Calculated properties

With r2SCAN+rVV10, we obtain for Tl3Sn2TaS6 in C2/m, monoclinic a field gradient Vzz (Sn) of -1.49 ×10²¹ V/m², a field gradient's asymmetry (Sn) of 0.95, a field gradient Vzz (Ta) of 6.60 ×10²¹ V/m², a field gradient's asymmetry (Ta) of 0.51, a quadrupole coupling size (Ta) of 506 MHz and a highest NQR line (Ta) of 106 MHz.
With r2SCAN, we obtain for Hf4ZrTi3 in Pmm2, orthorhombic a net spin moment (with spin-orbit coupling) of 0.72 μB per formula unit.